Calculated properties

| Compound | Symmetry | System | Theory | Remark | Formation energy per atom [eV per atom] |
|---|---|---|---|---|---|
| Mg₂SnSi₂O₈ | C2/m | - | r2SCAN | - | -2.64 |
| Pb₂CdS₃ | Amm2 | - | SevenNet-0 (machine-learned potential) | - | -0.46 |
| YNiIn₅ | P4/mmm | - | r2SCAN | - | -0.39 |
| ScPt6Ga | P4/mmm | - | r2SCAN | - | -0.81 |
| Rb₂TlAs | Amm2 | - | PBEsol | - | -0.27 |
| La₃Cu₂ | I4/mmm | - | r2SCAN | - | -0.10 |
| V₂PdCu | P4/mmm | - | mBEEF | - | -0.13 |
| Hg₃HfSe₂Br₆ | P2₁/c | - | LDA | doubtful: it includes the strain energy of another functional's geometry | -1.04 |
| ZrCo₅ | F4̄3m | - | PET-OMat-S (machine-learned potential) | - | -0.13 |
| NbZn2 | I4/mmm | - | r2SCAN | - | -0.13 |
| SrNiTeO₆ | P312 | - | RPA@r2SCAN | - | -1.62 |
| Zr₃PO | R3 | R3 order with 62% unlike pairs | r2SCAN | - | -1.62 |
| Ag₂TiCl₆ | R3̄ | - | PET-MAD-S 1.6+D3(BJ) (machine-learned potential) | - | -1.32 |
| AlS₂ | P1̄ | - | BEEF-vdW | - | -0.87 |
| Hf₄Ga₂S | C2/m | - | PBEsol | - | -0.78 |
| Al₃B₅P₅As₃ | P3m1 | - | TPSS | doubtful: it includes the strain energy of another functional's geometry | -0.11 |
| Ca2Pt2Al | Immm | - | HSE06 | doubtful: it includes the strain energy of another functional's geometry | -1.07 |
| Cd3SbBr3 | Pm | - | r2SCAN | - | -0.75 |
| Mo₂SSe₃ | Pmm2 | - | PET-OMAD-S+D3(BJ) (machine-learned potential) | - | -0.79 |
| Ca₈Co | Fm3̄m | - | PET-OMat-S (machine-learned potential) | - | 0.06 |
| CePt2P2 | I4/mmm | - | RPA@r2SCAN | doubtful: it includes the strain energy of another functional's geometry | -0.83 |
| TiTa₂Mo | Pm3̄m | - | rMS-RPBEl | doubtful: it includes the strain energy of another functional's geometry | -0.04 |
| Ag₃I₂ClBr₆ | C2/m | - | r2SCAN | - | -0.37 |
| Mo₂RhCu₅ | Amm2 | - | PBEsol | - | 0.24 |